NbRh2Pt6 (#136); DFT (r2SCAN); imaginary part of the interband dielectric function at 0.5 eV 117; imaginary part of the interband dielectric function at 0.75 eV 75; imaginary part of the interband dielectric function at 1 eV 58; imaginary part of the interband dielectric function at 1.25 eV 44; imaginary part of the interband dielectric function at 1.5 eV 42; imaginary part of the interband dielectric function at 2 eV 32
Mg5BiSb2 (Immm); r²SCAN+rVV10; imaginary part of the interband dielectric function at 3 eV 17; imaginary part of the interband dielectric function at 5 eV 7.6
Zr (zirconium) (#225); DFT (r2SCAN); imaginary part of the interband dielectric function at 0.5 eV 21; imaginary part of the interband dielectric function at 0.75 eV 31; imaginary part of the interband dielectric function at 1 eV 29; imaginary part of the interband dielectric function at 1.25 eV 29; imaginary part of the interband dielectric function at 1.5 eV 27; imaginary part of the interband dielectric function at 2 eV 17
In6Ga2Bi (#12); DFT (r2SCAN); imaginary part of the interband dielectric function at 3 eV 7.8; imaginary part of the interband dielectric function at 5 eV 1.7
Sr2YPd4Sb3 (P-4m2); DFT (r2SCAN); imaginary part of the interband dielectric function at 3 eV 12; imaginary part of the interband dielectric function at 5 eV 6.7
Cu5Au2Zn4 (C2/m); DFT (r2SCAN); imaginary part of the interband dielectric function at 3 eV 9.9; imaginary part of the interband dielectric function at 5 eV 4.8
Hf2VPt (P4/mmm); DFT (r2SCAN); imaginary part of the interband dielectric function at 3 eV 15; imaginary part of the interband dielectric function at 5 eV 10
BaPdZnSn2 (#119); DFT (r2SCAN); imaginary part of the interband dielectric function at 3 eV 9.2; imaginary part of the interband dielectric function at 5 eV 7.6
Sc3Ag2Zn3 (#189); DFT (r2SCAN); imaginary part of the interband dielectric function at 3 eV 8.3; imaginary part of the interband dielectric function at 5 eV 7.5
Sc4Ni2PdCu (#166); DFT (r2SCAN); imaginary part of the interband dielectric function at 0.5 eV 64; imaginary part of the interband dielectric function at 0.75 eV 19; imaginary part of the interband dielectric function at 1 eV 10; imaginary part of the interband dielectric function at 1.25 eV 8.7; imaginary part of the interband dielectric function at 1.5 eV 7.7; imaginary part of the interband dielectric function at 2 eV 7.2
SnGe (F-43m); DFT (r2SCAN); imaginary part of the interband dielectric function at 3 eV 17; imaginary part of the interband dielectric function at 5 eV 12
Y3AgAu2Zn2In (#38); DFT (r2SCAN); imaginary part of the interband dielectric function at 0.5 eV 32; imaginary part of the interband dielectric function at 0.75 eV 34; imaginary part of the interband dielectric function at 1 eV 31; imaginary part of the interband dielectric function at 1.25 eV 23; imaginary part of the interband dielectric function at 1.5 eV 27; imaginary part of the interband dielectric function at 2 eV 20